Calculated properties

[r²SCAN+rVV10, from the Fermi surface] Cs2TlPbF6 [Fm-3m]: mean plasma frequency = 2.23 eV
[HSE06 hybrid DFT] Rb₂Mg₆O₇ [#136]: net magnetic moment = 0.0 μB/atom
[r2SCAN meta-GGA] Ni₂B [#70]: net magnetic moment = 0.0 μB/atom
[r2SCAN meta-GGA] CdMo₃Se₄ [#2]: shear modulus = 30 GPa, Young's modulus = 77 GPa